Calculated properties

Formula	Space group	Case	Method	Work function [eV]
TiMo	Cmmm	(100) surface, 7.9 Å film	PBE	3.62